First-principles data

compound; symmetry; case; theory; remark; formation energy for E_F in the middle of the band gap [eV]
ordered Sr0.25Ca0.75Te; Cmmm; vacancy on the strontium sublattice (VSr), under the most favorable growth conditions for the defect; r²SCAN+rVV10 with HSE06 band edges; -; 0.77
ordered Hg0.75Cd0.25S; I-42m; holmium substitutional on mercury (HoHg), 4d position, fractional coordinates 0, 0.5, 0.25, optimal growth conditions for forming this defect; r²SCAN+rVV10 with HSE06 band edges; -; 0.38
ErKO2; R-3m; hydrogen interstitial (H_i), under the most favorable growth conditions for the defect; r²SCAN with HSE06 band edges; -; 1.47
CdNa6Cl8; Fm-3m; chlorine self-interstitial (Cl_i), under the most favorable growth conditions for the defect; r²SCAN with HSE06 band edges; -; 2.21
Sn(IO3)4 (tin(IV) iodate); P-1; vacancy on the oxygen sublattice (VO), chemical potentials from equilibrium with the compound's decomposition products, position 2i, (x, y, z) = (0.27, 0.14, 0.55); r²SCAN+rVV10 with HSE06 band edges; further charges may be stable; 1.77
Cd4ZnS5; R3m; S on Zn's site, in the growth that favours it most; r²SCAN with HSE06 band edges; -; 1.32
SmRbO2; R-3m; hydrogen interstitial (H_i), under the most favorable growth conditions for the defect; r²SCAN with HSE06 band edges; -; 0.89
LaAs2 (lanthanum diarsenide); Cc; carbon substitutional on arsenic (CAs), Wyck. 4a, frac. coords. 0.2 0.38 0.1, most defect-favoring growth limit; r²SCAN with HSE06 band edges; -; 3.80
SrLaSbTe; R3m; Te on Sb's site, in the growth that favours it most; r²SCAN+rVV10 with HSE06 band edges; -; -0.38
Ga2CuAgSe4; I-4; silicon substitutional on gallium (SiGa), Wyckoff site 2b, x = 0, y = 0, z = 0.5, growth conditions minimizing the defect formation energy; r²SCAN with HSE06 band edges; -; 0.42
CsBiF6 (cesium hexafluorobismuthate); R-3; hydrogen interstitial (H_i), under the most favorable growth conditions for the defect; r²SCAN with HSE06 band edges; -; 0.38
LuBiO3; Pnma; N on O's site, site 8d at 0.18 0.56 0.67, in the growth that favours it most; r²SCAN with HSE06 band edges; further charges may be stable; 2.74